Computed values

When a gain peak (mostly the antisymmetric deformation of CH3 bonded to N; the higher in wavenumber of 2 such) in the infrared difference spectrum (after less before, reacting groups only, field normal to the surface, 20 cm-1 line width) of the step O-H* + Mo(NMe2)4 → O-Mo(NMe2)3* + HNMe2 on (101) surface of α-cristobalite SiO2 with 4.9 Q³ silanols/nm² (simulation cell of 1.6 nm²) is calculated with r2SCAN+rVV10 (remark: such values missed their lab check in r2SCAN+rVV10; the product may have lower forms), the harm. freq. is 1504 cm-1.
When the etch step (*O)2(*SiCl)SiCl + Cl(g) → (*O)(*SiCl)SiCl2 + *O• (Cl• breaking the Si-O back bond, from the Si side; O inserted in two of its back bonds) on Si(100)-(2×1):Cl with one Cl on each dimer atom (cell area 1.18 nm²) is calculated with r2SCAN+rVV10 (remark: this method missed its lab check on barriers; a lower path may exist; any barrier to the etchant's arrival is left out; its electronic state is in doubt; other bonds change too; semilocal DFT tends to lower or remove radicals' barriers; the saddle covers only a later part of the step), the transition-state energy relative to the initial state of the path is 0.23 eV.
We ran r²SCAN on cleavage on the (110) plane of TiO2 in I41/amd (anatase structure, cut between atomic planes 1.34 Å apart, with Ti and O outermost on both sides) and found that its traction at a rigid opening displacement of 1.05 Å is 24.5 GPa, its traction at a rigid opening displacement of 1.4 Å is 16.6 GPa, its traction at a rigid opening displacement of 1.9 Å is 8.70 GPa, its traction at a rigid opening displacement of 2.6 Å is 3.28 GPa and its traction at a rigid opening displacement of 3.6 Å is 0.76 GPa.
We ran r²SCAN on an H atom (neighbours Zn at 1.64 Å (which has 3 O), Zn at 1.78 Å (5 O); nearest O at 2.54 and 2.69 Å) at interstitial H (charge -1; as H on metal; nearest metals Zn at 1.6 Å, Zn at 1.8 Å, Zn at 2.7 Å, Zn at 3.0 Å and Ga at 3.1 Å) in amorphous In-Ga-Zn oxide (In:Ga:Zn = 1:1:4) (remark: such values missed their lab check, which had only other elements; a learned potential made the glass; usually not the lowest form at this charge) and found that its ²H QCC (C_Q) is 0.051 MHz and its asymmetry parameter η of the electric field gradient tensor is 0.62.
When a freestanding Hf0.5Zr0.5O2 membrane with (001) faces and 6 cation layers, derived from the polar oIII polymorph (Pca2_1) (polar axis c, Hf and Zr in alternate planes, 1×2 cell, with 2 × (OH⁻ added on the positive face and H⁺ added on the negative face), doped with 1 N for O and 1 F for O per 53 Å² cell, dopants in the outermost cation layer at the polarization's negative face) is calculated with r2SCAN+rVV10 (remark: not checked against measurements), the shortest F–N distance is 4.58 Å and the mean change of the bond vectors well away from the dopants is 0.00 Å.
We ran r2SCAN with a full core hole on a hydroxyl's O at interstitial H (charge +1) in a-InGaZnO4 obtained at a quenching rate of 270 K ps⁻¹ (remark: such values missed their lab check; a learned potential made the glass; some sites include a lasting rearrangement of the glass) and found that its shift in the O K-edge onset energy relative to the same atom in the defect-free structure, highest value among 36 sites is 2.63 eV, its site-to-site variation in the shift of the oxygen K-edge onset (1σ, 36 sites) is 0.42 eV, its mean shift of the O K-edge absorption onset for the 7 sites coordinated by 2 In and 1 Zn, relative to the same atom in the defect-free structure is 1.86 eV, its mean shift of the O K-edge absorption onset for the 4 sites coordinated by 1 In and 1 Ga, relative to the same atom in the defect-free structure is 2.06 eV, its O K-edge XAS onset shift versus the same atom in the defect-free cell, averaged over 6 sites with 1 In, 1 Ga and 1 Zn neighbours is 1.87 eV and its mean shift of the O K-edge absorption onset for the 6 sites coordinated by 1 In and 2 Zn, relative to the same atom in the defect-free structure is 1.78 eV.
When a Zn atom (bonded to 4 O; 3.10 Å from the defect) at interstitial H (charge +1; as a hydroxyl; nearest metals In at 2.6 Å, In at 2.6 Å, In at 2.8 Å, Zn at 2.9 Å and Zn at 3.1 Å) in amorphous In-Zn oxide (In:Zn = 1:1) is calculated with r²SCAN (remark: such values missed their lab check; a learned potential made the glass), the ⁶⁷Zn quadrupole coupling C_Q (eQV_zz/h) is -28.1 MHz and the asymmetry parameter η of the electric field gradient tensor is 0.56.
We ran r2SCAN on HSE06 geometries on Ti_B in zinc-blende BN (charge 0, spin 1/2, about D2d symmetry, nucleus: B with 4 N at 1.52 to 1.58 Å, 2.62 Å from the atom with the most spin, mean of 8 alike) (remark: in a test radical the isotropic part was over 25% off the all-electron value) and found that its isotropic ¹¹B hyperfine coupling constant is 13.6 MHz and its b(¹¹B) (A∥ = a + 2b) is 1.36 MHz.
We ran TASK on an interstitial O atom near the interface of a HfSiO4 layer on Si(001) (0.5 Å into the Si from interface 2, lower (001) face of Si against HfSiO4, bonded to 3 Si at charge +2 and to 2 Si at charge -2) (remark: one site in one model; a metastable level in HSE06; its rebonding leaves an atom further out short of a bond; the same calculation in HSE06 missed its lab check) and found that its E(-1/-2) − EV, with EV of Si is 0.80 eV.
We ran harmonic transition-state theory on r2SCAN+rVV10//rev-vdW-DF2 on the reaction CHNH* → CH* + NH* on Al-terminated NiAl(100) (remark: the same calculation in rev-vdW-DF2 missed its lab check on barriers) and found that its log10 kf(200 °C) in s⁻¹ is 1.8, its log10 kf(300 °C) in s⁻¹ is 3.9, its log10 kf(400 °C) in s⁻¹ is 5.4 and its log₁₀(k_−1/s⁻¹), reverse step, per site with θ = 1 for each reacting adsorbate, T = 300 °C is 1.9.
We ran r²SCAN on N-on-O substitutional defect near the amorphous HfO2/amorphous InGaZn4O7 heterointerface (3-coordinated site (all Hf) in amorphous HfO2, 1.7 Å away from interface 2) (remark: one site in one model; one charge is only metastable; the same calculation in HSE06 missed its lab check) and found that its E(+1/0) − EV, with EV of amorphous InGaZn4O7 is 1.50 eV.
When thermal ALD of Mo on Mo(111) using Mo(CO)6 and CH3OH (doses: 10 Pa for 2 s then 100 Pa for 10 s, with 5 s purges) is calculated with a mean-field microkinetic model on rev-vdW-DF2 (worse than guessing on published processes) (remark: this model missed its lab check; the model has no sink for the precursor's carbon, so any that stays limits growth; saturation is unsure, as dense layers rebuild the surface; unlimited, CVD-like growth from an endless supply of gas, with solid C favoured; the precursor alone deposits more if its residues can form a compound; not yet steady), the net per-cycle Mo growth at 400 °C is 26 atoms/nm².
We ran HSE06-D3(BJ)//r2SCAN+rVV10 on a neutral In atom on Si's site in (001)-oriented silicon strained −1.5% in plane, with its 2×1 surface capped by hydrogen (simulation cell of area 2.29 nm²) (remark: its electronic state is in doubt; its k-points omit Γ, so the gap may be too wide) and found that its theoretical Eg,slab (surface states included), In in the outermost atomic layer is 0.56 eV, its highest occupied level of the slab with In in the top atomic layer, relative to vacuum is -5.28 eV, its slab LUMO energy with In in the top atomic layer, vacuum-referenced is -4.72 eV, its theoretical slab gap (with surface states) for In in the second atomic layer is 0.32 eV, its top of the occupied states of the slab with In in the second atomic layer, relative to vacuum is -5.16 eV and its lowest unoccupied state of the slab with In in the second layer from the surface, relative to E_vac is -4.85 eV.
We ran optB88-vdW//rev-vdW-DF2 on the reaction 1/2 [NiCl2]2(g) + 5/2 SiH4(g) → NiSi2(s) + 1/2 SiCl4(g) + 5 H2(g) (remark: this method missed its lab check, putting depositions too far uphill) and found that its reaction energy from total electronic energies is -3.49 eV, its Gibbs free energy of reaction at 200 °C and 1 bar partial pressure of each gas is -4.57 eV, its Gibbs free energy of reaction at 300 °C and 1 bar partial pressure of each gas is -4.76 eV and its Gibbs free energy of reaction at 400 °C and 1 bar partial pressure of each gas is -4.97 eV.
When an O atom (bonded to 2 Ga; 3.47 Å from the defect) at interstitial H (charge -1; as a hydroxyl; nearest metals Zn at 2.3 Å, Ga at 2.5 Å, Ga at 3.1 Å, Zn at 3.4 Å and Ga at 3.4 Å) in amorphous gallium zinc oxide with an atomic Ga:Zn ratio of 2:1 is calculated with r²SCAN (remark: not checked against measurements; a learned potential made the glass; metals trap two of the electrons; without the cell's charged background, about 0.2 eV higher per unit of positive charge; with the core hole its sign may differ), the initial-state contribution to the O 1s binding energy shift from the average over O atoms in the defect-free film is -0.47 eV and the initial-state O 1s core-level shift (CLS) from the same atom's binding energy in the pristine structure is -0.16 eV.
We ran HSE06 ΔSCF on r2SCAN+rVV10 geometries on an O atom (in O3Ru; bonded to Ru, and to In of the surface) of reacted RuO4 (split into O3Ru (on In and P) and O (on In and P)) on clean InP(110) slab (θ = 0.68 nm⁻²) (remark: not checked against measurements; other products may be lower; less sure, as electrons probably drifted into a level that the hole pulls down) and found that its ΔBE(O 1s) vs. O bonded to Ru in RuO4(g) is -4.54 eV.
We ran GGA-PBEsol on the Hf_Sn-V_Sn associate in tetragonal rutile SnO2 (ground-state configuration along the migration path) (remark: depends on the cell's size; not checked against measurements) and found that its relaxation volume for q = -4, EF at the VBM is 13.2 Å³ and its relaxation volume ΔV_rel of the -4 charge state, Fermi energy at the conduction band edge is -21.1 Å³.
We ran r²SCAN on the B_Si-Sc_Si associate in 4H-SiC (4H polytype, charge 0, on the Si site with 4 C at 1.88 to 1.89 Å, atom: Sc with 5 C at 2.11 to 2.90 Å, part of the defect) and found that its ground-state partial charge on scandium from Bader analysis is 1.73 e.
We ran ωB97X-D3(BJ) on the gas-phase abstraction TaH3Cp2 + O → TaH2Cp2 + OH and found that its length of the first reactant's tantalum–hydrogen bond undergoing reaction is 1.77 Å, its Mayer bond order of the reacting Ta-H bond in the first reactant is 0.92 and its atomic charge of Ta in the first reactant from Hirshfeld population analysis is 0.25 e.
We ran r2SCAN+rVV10 on a shorted thin-film capacitor of wurtzite-structured AlN(0001) with O-terminated IrO2(101) as top and bottom electrodes (8 cation planes thick, rutile IrO2 strained to fit the film, single domain, polarized from bottom to top, with one N vacancy in the outermost layer at the top interface, one per 50 Å², neutral cell, planes counted from the interface that the polarization points away from) (remark: not checked against measurements; an electrode reconstructed) and found that its average atoms-in-molecules (AIM) charge per cation in cation layer 1 is 2.42 e, its average atoms-in-molecules (AIM) charge per cation in cation layer 2 is 2.40 e, its average atoms-in-molecules (AIM) charge per cation in cation layer 3 is 2.40 e, its average atoms-in-molecules (AIM) charge per cation in cation layer 4 is 2.40 e, its average atoms-in-molecules (AIM) charge per cation in cation layer 5 is 2.40 e and its average atoms-in-molecules (AIM) charge per cation in cation layer 6 is 2.40 e.
We ran r²SCAN on a Zn atom (bonded to 4 O at 1.91 to 2.05 Å) in amorphous In-Ga-Zn oxide (In:Ga:Zn = 10:1:1) (defect-free, quenched sample 6) (remark: such values missed their lab check; a learned potential made the glass) and found that its ⁶⁷Zn quadrupole coupling C_Q (eQV_zz/h) is 25.0 MHz and its asymmetry parameter η of the electric field gradient tensor is 0.19.
We ran PBEsol ΔSCF on r2SCAN+rVV10 geometries on an O atom (in C8H20N2OTa; bonded to H and Ta, and to Hf of the surface) of the adsorbed product of the step O-Ta(NtBu)(NEt2)2* + H2O → O-Ta(NtBu)(NEt2)(OH)* + HNEt2 (earlier: Ta(NtBu)(NEt2)3 binds at O-H and loses NEt2 as HNEt2) on hydroxylated m-HfO2(-111) slab with 2.3 singly coordinated and 2.3 bridge-bonded OH groups per nm² of surface (θ = 0.76 nm⁻²) (remark: not checked against measurements; the product may have lower forms) and found that its O 1s binding energy shift relative to O bonded to 2 H in gas-phase H2O is -2.74 eV.
When the reaction SiCH2CHCH2* → CH2CHCH2* + Si* on Ni/Si-terminated NiSi(010) (axes b < a < c) is calculated with rev-vdW-DF2 (remark: this method missed its lab check; the barrier may be too low, as DFT didn't follow the whole path), the ETS − EIS, with the adsorbed reactant as initial state is 0.62 eV.
When the elementary step *N2H4 → 2 *NH2 on Ru(0001) in the presence of 2.9 preadsorbed CH2CHCH2 species per nm² (A = 1.02 nm²) is calculated with r2SCAN+rVV10//rev-vdW-DF2 (remark: the same calculation in rev-vdW-DF2 missed its lab check on clean surfaces' barriers), the ETS − EIS, with the adsorbed reactant as initial state is 0.34 eV, the reverse reaction barrier with respect to separately adsorbed products is 2.49 eV and the transition-state energy relative to that on the clean surface, both referenced to the gas phase is 0.56 eV.